Simulation summary

With r2SCAN + spin-orbit coupling, we obtain for L12 scandium trialuminide (remark: not checked against measurements) a specific Sharvin conductance, (001) plane of 0.581 ×10¹⁵ S/m², a specific Sharvin conductance, (110) plane of 0.572 ×10¹⁵ S/m², a specific Sharvin conductance, (111) plane of 0.546 ×10¹⁵ S/m² and a mean ballistic G/A, averaged over all planes of 0.569 ×10¹⁵ S/m².

Calculations on thiospinel CuIr2S4 (structure optimized with r2SCAN) with HSE06 hybrid DFT yield a specific Sharvin conductance, (001) plane of 0.286 ×10¹⁵ S/m², a specific Sharvin conductance, (110) plane of 0.298 ×10¹⁵ S/m² and a specific Sharvin conductance, (111) plane of 0.289 ×10¹⁵ S/m².

Calculations on V3CP (Cmcm) (r2SCAN structure, axes a < c < b) with HSE06 hybrid DFT yield a specific Sharvin conductance, (001) plane of 0.720 ×10¹⁵ S/m², a specific Sharvin conductance, (100) plane of 0.631 ×10¹⁵ S/m², a specific Sharvin conductance, (010) plane of 0.385 ×10¹⁵ S/m², a specific Sharvin conductance, (110) plane of 0.607 ×10¹⁵ S/m², a specific Sharvin conductance, (101) plane of 0.658 ×10¹⁵ S/m² and a specific Sharvin conductance, (011) plane of 0.632 ×10¹⁵ S/m².

With r2SCAN meta-GGA, we obtain for CuAl2-type AgIn2 (structure optimized with r2SCAN) a specific Sharvin conductance, (001) plane of 0.805 ×10¹⁵ S/m², a specific Sharvin conductance, (100) plane of 0.799 ×10¹⁵ S/m², a specific Sharvin conductance, (110) plane of 0.737 ×10¹⁵ S/m², a specific Sharvin conductance, (101) plane of 0.770 ×10¹⁵ S/m² and a specific Sharvin conductance, (111) plane of 0.787 ×10¹⁵ S/m².

With r2SCAN + spin-orbit coupling, we obtain for LuNiAl4 (Cmcm) (DFT-r2SCAN optimised structure, a0 < c0 < b0) a specific Sharvin conductance, (111) plane of 0.535 ×10¹⁵ S/m².

With r2SCAN + spin-orbit coupling, we obtain for Zr5Ir3 (P63/mcm) (r2SCAN structure) a specific Sharvin conductance, (0001) plane of 0.455 ×10¹⁵ S/m², a specific Sharvin conductance, (10-10) plane of 0.217 ×10¹⁵ S/m², a specific Sharvin conductance, (11-20) plane of 0.217 ×10¹⁵ S/m² and a specific Sharvin conductance, (10-11) plane of 0.395 ×10¹⁵ S/m².

Calculations on Nb2SnC MAX phase (P63/mmc) with HSE06 hybrid DFT (remark: not checked against measurements) yield a specific Sharvin conductance, (0001) plane of 0.456 ×10¹⁵ S/m², a specific Sharvin conductance, (10-10) plane of 0.705 ×10¹⁵ S/m², a specific Sharvin conductance, (11-20) plane of 0.692 ×10¹⁵ S/m², a specific Sharvin conductance, (10-11) plane of 0.698 ×10¹⁵ S/m² and a mean ballistic G/A, averaged over all planes of 0.635 ×10¹⁵ S/m².

With GGA-PBEsol, we obtain for HfRuP (P-62m) (remark: not checked against measurements; the lattice has imaginary phonons at 295 K in one or more functionals) a specific Sharvin conductance, (0001) plane of 0.755 ×10¹⁵ S/m², a specific Sharvin conductance, (10-10) plane of 0.282 ×10¹⁵ S/m², a specific Sharvin conductance, (11-20) plane of 0.281 ×10¹⁵ S/m², a specific Sharvin conductance, (10-11) plane of 0.654 ×10¹⁵ S/m² and a mean ballistic G/A, averaged over all planes of 0.483 ×10¹⁵ S/m².

With r2SCAN meta-GGA, we obtain for Mg5Hg3 (P63/mcm) (structure optimized with r2SCAN) a specific Sharvin conductance, (0001) plane of 0.467 ×10¹⁵ S/m², a specific Sharvin conductance, (10-10) plane of 0.413 ×10¹⁵ S/m², a specific Sharvin conductance, (11-20) plane of 0.413 ×10¹⁵ S/m² and a specific Sharvin conductance, (10-11) plane of 0.459 ×10¹⁵ S/m².

Calculations on GaTa4Se8 (F-43m) (structure optimized with r2SCAN) with GGA-PBEsol yield a specific Sharvin conductance, (001) plane of 0.161 ×10¹⁵ S/m², a specific Sharvin conductance, (110) plane of 0.153 ×10¹⁵ S/m² and a specific Sharvin conductance, (111) plane of 0.147 ×10¹⁵ S/m².

Calculations on TiP-type ZrAs (P63/mmc) (r2SCAN structure) with HSE06 hybrid DFT yield a specific Sharvin conductance, (0001) plane of 0.214 ×10¹⁵ S/m², a specific Sharvin conductance, (10-10) plane of 0.283 ×10¹⁵ S/m², a specific Sharvin conductance, (11-20) plane of 0.289 ×10¹⁵ S/m² and a specific Sharvin conductance, (10-11) plane of 0.280 ×10¹⁵ S/m².

Calculations on Y2Pt (Pnma) (r2SCAN-optimized geometry with lattice parameters b < a < c) with GGA-PBEsol yield a specific Sharvin conductance, (001) plane of 0.352 ×10¹⁵ S/m², a specific Sharvin conductance, (100) plane of 0.268 ×10¹⁵ S/m², a specific Sharvin conductance, (010) plane of 0.457 ×10¹⁵ S/m², a specific Sharvin conductance, (110) plane of 0.409 ×10¹⁵ S/m², a specific Sharvin conductance, (101) plane of 0.298 ×10¹⁵ S/m² and a specific Sharvin conductance, (011) plane of 0.436 ×10¹⁵ S/m².

With RPBE, we obtain for CuAu-type LiBi (remark: not checked against measurements) a specific Sharvin conductance, (001) plane of 0.457 ×10¹⁵ S/m², a specific Sharvin conductance, (100) plane of 0.724 ×10¹⁵ S/m², a specific Sharvin conductance, (110) plane of 0.821 ×10¹⁵ S/m², a specific Sharvin conductance, (101) plane of 0.689 ×10¹⁵ S/m², a specific Sharvin conductance, (111) plane of 0.799 ×10¹⁵ S/m² and a mean ballistic G/A, averaged over all planes of 0.721 ×10¹⁵ S/m².

With r2SCAN + spin-orbit coupling, we obtain for γ-TiCu (remark: not checked against measurements) a specific Sharvin conductance, (001) plane of 0.506 ×10¹⁵ S/m², a specific Sharvin conductance, (100) plane of 0.730 ×10¹⁵ S/m², a specific Sharvin conductance, (110) plane of 0.701 ×10¹⁵ S/m², a specific Sharvin conductance, (101) plane of 0.704 ×10¹⁵ S/m², a specific Sharvin conductance, (111) plane of 0.688 ×10¹⁵ S/m² and a mean ballistic G/A, averaged over all planes of 0.666 ×10¹⁵ S/m².

With LAK, we obtain for La2Sn5 (Cmmm) (DFT-r2SCAN optimised structure, a0 < c0 < b0) a specific Sharvin conductance, (111) plane of 0.304 ×10¹⁵ S/m².

Calculations on ZrRhGe (Pnma) (r2SCAN-optimized geometry with lattice parameters b < a < c) with HSE06 hybrid DFT yield a specific Sharvin conductance, (111) plane of 0.441 ×10¹⁵ S/m².

With r2SCAN meta-GGA, we obtain for Zr2Ag (I4/mmm) (r2SCAN structure) a specific Sharvin conductance, (001) plane of 0.452 ×10¹⁵ S/m², a specific Sharvin conductance, (100) plane of 0.441 ×10¹⁵ S/m², a specific Sharvin conductance, (110) plane of 0.417 ×10¹⁵ S/m², a specific Sharvin conductance, (101) plane of 0.437 ×10¹⁵ S/m² and a specific Sharvin conductance, (111) plane of 0.422 ×10¹⁵ S/m².

With r2SCAN + spin-orbit coupling, we obtain for Rh2B (Pnma) (r2SCAN structure, axes b < a < c) a specific Sharvin conductance, (001) plane of 0.463 ×10¹⁵ S/m², a specific Sharvin conductance, (100) plane of 0.570 ×10¹⁵ S/m², a specific Sharvin conductance, (010) plane of 0.617 ×10¹⁵ S/m², a specific Sharvin conductance, (110) plane of 0.613 ×10¹⁵ S/m², a specific Sharvin conductance, (101) plane of 0.557 ×10¹⁵ S/m² and a specific Sharvin conductance, (011) plane of 0.600 ×10¹⁵ S/m².

With GGA-PBEsol, we obtain for CoSb2 (Pnnm) (r2SCAN structure, axes c < a < b) a specific Sharvin conductance, (001) plane of 0.444 ×10¹⁵ S/m², a specific Sharvin conductance, (100) plane of 0.209 ×10¹⁵ S/m², a specific Sharvin conductance, (010) plane of 0.215 ×10¹⁵ S/m², a specific Sharvin conductance, (110) plane of 0.211 ×10¹⁵ S/m², a specific Sharvin conductance, (101) plane of 0.399 ×10¹⁵ S/m² and a specific Sharvin conductance, (011) plane of 0.400 ×10¹⁵ S/m².

With LAK, we obtain for Ti3B4 (Immm) (remark: not checked against measurements) a specific Sharvin conductance, (001) plane of 0.394 ×10¹⁵ S/m², a specific Sharvin conductance, (100) plane of 0.716 ×10¹⁵ S/m², a specific Sharvin conductance, (010) plane of 0.414 ×10¹⁵ S/m², a specific Sharvin conductance, (110) plane of 0.610 ×10¹⁵ S/m², a specific Sharvin conductance, (101) plane of 0.705 ×10¹⁵ S/m² and a specific Sharvin conductance, (011) plane of 0.417 ×10¹⁵ S/m².

Calculations on LuPtSi (Pnma) (r2SCAN-optimized geometry with lattice parameters b < a < c) with r2SCAN + spin-orbit coupling yield a specific Sharvin conductance, (001) plane of 0.295 ×10¹⁵ S/m², a specific Sharvin conductance, (100) plane of 0.311 ×10¹⁵ S/m², a specific Sharvin conductance, (010) plane of 0.592 ×10¹⁵ S/m², a specific Sharvin conductance, (110) plane of 0.522 ×10¹⁵ S/m², a specific Sharvin conductance, (101) plane of 0.308 ×10¹⁵ S/m² and a specific Sharvin conductance, (011) plane of 0.539 ×10¹⁵ S/m².

Calculations on LiCaPb (P-6m2) (structure optimized with r2SCAN) with GGA-PBEsol yield a specific Sharvin conductance, (0001) plane of 0.199 ×10¹⁵ S/m², a specific Sharvin conductance, (10-10) plane of 0.213 ×10¹⁵ S/m², a specific Sharvin conductance, (11-20) plane of 0.219 ×10¹⁵ S/m² and a specific Sharvin conductance, (10-11) plane of 0.216 ×10¹⁵ S/m².

With LAK, we obtain for NbSiAs (P4/nmm) (structure optimized with r2SCAN) a specific Sharvin conductance, (001) plane of 0.146 ×10¹⁵ S/m², a specific Sharvin conductance, (100) plane of 0.169 ×10¹⁵ S/m², a specific Sharvin conductance, (110) plane of 0.169 ×10¹⁵ S/m², a specific Sharvin conductance, (101) plane of 0.171 ×10¹⁵ S/m² and a specific Sharvin conductance, (111) plane of 0.170 ×10¹⁵ S/m².

With r2SCAN meta-GGA, we obtain for Al2NiSc (Cmcm) (DFT-r2SCAN optimised structure, a0 < c0 < b0) a specific Sharvin conductance, (001) plane of 0.349 ×10¹⁵ S/m², a specific Sharvin conductance, (100) plane of 0.553 ×10¹⁵ S/m², a specific Sharvin conductance, (010) plane of 0.415 ×10¹⁵ S/m², a specific Sharvin conductance, (110) plane of 0.559 ×10¹⁵ S/m², a specific Sharvin conductance, (101) plane of 0.506 ×10¹⁵ S/m² and a specific Sharvin conductance, (011) plane of 0.406 ×10¹⁵ S/m².